DFT results

Mo2Si3C5 (space group R3m), -1.5% uniaxial strain along [0001] | HSE06 | volume: 11.1 Å³ per atom
Ir2PdGa3 (space group P4/mmm) | MN12-SX | computed band gap: 0.00 eV
Ti2FeIr2CuGa2 (space group P-4m2) | MACE-MPA-0 (machine-learned potential) | volume: 13.8 Å³ per atom
B4P2BiSb (space group P-4m2) | PBEsol | formation energy: 0.23 eV per atom
Sr2AuIn3 (space group Cm) | PET-OMat-S (machine-learned potential) | lowest optical phonon at the zone centre (negative if imaginary): 48.19 cm⁻¹
ZnAl3 (space group P-6m2) | HISS | computed band gap: 0.00 eV
Rb2Na2MgZn3P4 (space group Fmm2) | PBEsol | mean electron effective mass: 0.12 electron masses
HfSnO4 (space group Pmn2_1) | PBEsol | volume: 10.2 Å³ per atom
MgCd4ZnO6 (space group Pm) | PBEsol0 | bulk modulus: 98 GPa
Sc4LiCu (space group Cmmm) | HSE06 | computed band gap: 0.00 eV
ScTiCo4 (space group F-43m) | HSE06 | density of states within about 0.2 eV of the Fermi level: 0.706 states/eV per atom
dicalcium germanate (space group Ama2) | LDA | mean electron effective mass: 0.42 electron masses
Sr2PtZnN (space group P4/mmm), on the lattice of Sr2NiZnN | r2SCAN (remark: doubtful) | density of states within about 0.2 eV of the Fermi level: 0.586 states/eV per atom
MgTaAu2 (space group P4/mmm) | PBEsol (remark: without LO-TO splitting) | highest zone-center phonon frequency: 244 cm⁻¹
InAl3PAs3 (space group Pmm2), at 4 GPa | PBEsol (remark: doubtful) | static dielectric constant: 11.9
Y2Ag3 (space group I4/mmm) | r2SCAN | density of states within about 0.2 eV of the Fermi level: 0.612 states/eV per atom | Drude plasma energy (mean over directions): 4.287 eV | Drude plasma energy (in the basal plane): 4.389 eV | Drude plasma energy (along c): 4.076 eV | resistivity times mean free path, ρλ (mean over directions): 14.33 10⁻¹⁶ Ω m² | resistivity times mean free path, ρλ (in the basal plane): 14.02 10⁻¹⁶ Ω m²
AgSbTe2 (space group R-3m) | PBEsol | bulk modulus: 61 GPa [measured: AgSbTe2 (Fm-3m): bulk modulus = 45 GPa]
Rb2GaF5 (space group P4/mmm) | HSE06 | formation energy: -2.92 eV per atom
TiIrRhIn (space group I-4m2), +1% biaxial strain in the (001) plane | HSE06 | volume: 15.6 Å³ per atom
Na2TlBiI4Br2 (space group P1) | HSE06 | computed band gap: 3.10 eV
Ag2Au2SnPbO4 (space group C2) | PBEsol (remark: without LO-TO splitting) | highest zone-center phonon frequency: 536 cm⁻¹
magnesium hexafluorostannate (space group Fm-3m) | r2SCAN | volume: 15.2 Å³ per atom
YBiO2I2 (space group P4mm), +1% biaxial strain in the (001) plane | DD-PBE0 | computed band gap: 2.81 eV
Mg3Y3ZnSi2 (space group P-62m) | rSCAN | density of states within about 0.2 eV of the Fermi level: 0.479 states/eV per atom